the gas-phase dissociative ionization e⁻ + MnCpF → MnF⁺ + Cp + 2 e⁻ by CCSD(T)//ωB97X-D3(BJ) (remark: not checked against measurements) => Eth (thermochemical, 0 K) 11.44 eV
dissociative ionization of gas-phase HfCl3(hmds) via e⁻ + HfCl3(hmds) → HfCl3 + hmds⁺ (rearranged isomer) + 2 e⁻, hmds: bis(trimethylsilyl)amido by B2GP-PLYP-D3(BJ)//ωB97X-D3(BJ) (remark: not checked against measurements) => Eth (thermochemical, 0 K) 10.83 eV
gas-phase dissociative ionization e⁻ + guan → (CH3)2CHNCNCH(CH3)2 + NMe2⁺ (rearranged) + 2 e⁻, parent molecule: the neutral radical of the N,N'-diisopropyl-2-dimethylamidoguanidinato ligand by ωB97M-V//ωB97X-D3(BJ) (remark: not checked against measurements) => Eth (thermochemical, 0 K) 6.53 eV
gas-phase dissociative ionization e⁻ + Cr(CO)5(CNMe) → Cr(CO)5 + CNMe⁺ + 2 e⁻, CNMe: methyl isocyanide by PBE0-D3(BJ)//ωB97X-D3(BJ) => Eth (thermochemical, 0 K) 13.22 eV